Computed values

tetragonal AgTlS (P4/nmm)
functional: rev-vdW-DF2
mean electron mass: 0.16 m_e

rhombohedral SnSi<sub>6</sub>C<sub>7</sub> (R3m)
functional: GFN1-xTB (tight binding)
mean electron mass: 0.75 m_e

HfTiSn2C4 (P3m1)
functional: r2SCAN
mean electron mass: 0.54 m_e

hexagonal K<sub>2</sub>NaBi (P6<sub>3</sub>/mmc)
functional: r2SCAN
mean electron mass: 0.09 m_e

rhombohedral AuIrS<sub>2</sub> (R-3m)
functional: r2SCAN
mean electron mass: 0.39 m_e

LuAgF4 (P4/mmm)
functional: PBEsol
mean electron mass: 0.51 m_e

tetragonal AgCu<sub>2</sub>AsS<sub>4</sub> (I-42m)
functional: r2SCAN
mean electron mass: 0.11 m_e

AlInGa4PAs5 (Pmm2)
functional: TASK
mean electron mass: 0.10 m_e

rhombohedral rubidium dibromoiodate (R-3m)
functional: AM05
mean electron mass: 0.86 m_e

SrAg2S2 (I4/mmm)
functional: LDA
mean electron mass: 0.12 m_e

monoclinic MgPbCdO<sub>2</sub>ICl (Cm)
functional: r2SCAN+rVV10
mean electron mass: 0.65 m_e

ScNaTe2 (R3m)
functional: TASK
mean electron mass: 0.89 m_e